Computed values

crystal & symmetry & system & theory & result \\
\hline
ordered Sc$_{0.25}$In$_{0.5}$Al$_{0.25}$N & Amm2 & at 5 GPa & r²SCANh & calculated bandgap energy 2.42 eV \\
W$_6$RuCo & Pm$\bar{3}$ & - & HSE & enthalpy of formation 0.30 eV per atom \\